Simulation summary

Compound, Case, Theory, Remark, Result
unsupported (110) nanosheet comprising 8 cationic layers of m-Hf0.5Zr0.5O2 (P21/c), "Hf/Zr/Hf/Zr plane sequence, 1 O replaced per side per 38 Å² cell, with 2 F for every O removed", r²SCAN+rVV10, not checked against measurements, "cation interlayer distance d_1,2, counted from the higher-vacuum-level face 1.407 Å; cation interlayer distance d_2,3, counted from the higher-vacuum-level face 2.174 Å; cation interlayer distance d_3,4, counted from the higher-vacuum-level face 1.487 Å; cation interlayer distance d_4,5, counted from the higher-vacuum-level face 2.135 Å; cation interlayer distance d_5,6, counted from the higher-vacuum-level face 1.487 Å; cation interlayer distance d_6,7, counted from the higher-vacuum-level face 2.170 Å"
a free-standing (110) film of 7 cation layers cut from cubic (Fm-3m) HfO2, "bare, held to its symmetry", r²SCAN+rVV10, not checked against measurements; keeps its phase only while its symmetry is held, "interlayer separation Δz between cation planes 1 and 2 (plane 1 at the surface, two-face average) 1.394 Å; interlayer separation Δz between cation planes 2 and 3 (plane 1 at the surface, two-face average) 2.008 Å; interlayer separation Δz between cation planes 3 and 4 (plane 1 at the surface, two-face average) 1.728 Å"
unsupported (100) nanosheet comprising 6 cationic layers of m-ZrO2 (P21/c), each surface carrying 1 added HF per 28 Å², r²SCAN+rVV10, not checked against measurements, "interlayer separation Δz between cation planes 1 and 2 (plane 1 at the surface, two-face average) 2.271 Å; interlayer separation Δz between cation planes 2 and 3 (plane 1 at the surface, two-face average) 2.804 Å; interlayer separation Δz between cation planes 3 and 4 (plane 1 at the surface, two-face average) 2.259 Å"